compound & symmetry & functional & result \\
\hline
K$_2$Zn$_2$O$_3$ & C2/m & r2SCAN shifted to the HSE06 gap & index of refraction at 589 nm almost perpendicular to the ab-plane 1.80; refractive index along the b axis at 589 nm 1.86; refractive index at 589 nm in a direction 6° from the a axis 1.88 \\
NiGaSi & F$\bar{4}$3m & r2SCAN meta-GGA & unscreened Drude plasma frequency ħω_p 7.72 eV; lowest-energy plasmon 17.38 eV; percentage of solar radiation absorbed by an opaque slab 35 %; light transmittance τ$_v$ of a 10 nm layer 45 %; average interband contribution to Im(ε) in the 800–2500 nm range 6.7 \\
Ti3Cu4 & I4/mmm & r2SCAN meta-GGA & average volume of titanium atoms by Bader partitioning 11.8 Å^3; average volume of copper atoms by Bader partitioning 14.9 Å^3 \\
Nb$_3$PdCu & I4mm & r2SCAN meta-GGA & maximum ρλ over the transport axes 27.7 ×10⁻¹⁶ Ω m² \\